Compound, Symmetry, Theory, Result
Cu4ScInAl2Se8, Amm2, DFT (r2SCAN), mean nearest-neighbour (NN) distance of indium for a coordination number of 4 2.620 Å
Ga2InB3AsSb5, Pmm2, DFT (r2SCAN), mean nearest-neighbour (NN) distance of indium for a coordination number of 4 2.721 Å
ordered Al0.125In0.875Se, Cm, r²SCAN+D3(BJ), mean nearest-neighbour (NN) distance of indium for a coordination number of 4 2.674 Å; mean nearest-neighbour (NN) distance of aluminum for a coordination number of 4 2.518 Å
ordered Sc0.25In0.5Al0.25N, Pm, DFT (PBEsol), mean nearest-neighbour (NN) distance of indium for a coordination number of 4 2.149 Å
ordered Al0.5In1.5O3, Cm, DFT (r2SCAN), mean nearest-neighbour (NN) distance of indium for a coordination number of 4 2.098 Å; mean nearest-neighbour (NN) distance of aluminum for a coordination number of 4 1.949 Å
InGaAl4N2P4, Cm, hybrid DFT (HSE06), mean nearest-neighbour (NN) distance of indium for a coordination number of 4 2.390 Å; mean nearest-neighbour (NN) distance of gallium for a coordination number of 4 2.222 Å
ordered In0.25Ga0.5Al0.25P0.5As0.5, Fmm2, hybrid DFT (HSE06), mean nearest-neighbour (NN) distance of indium for a coordination number of 4 2.572 Å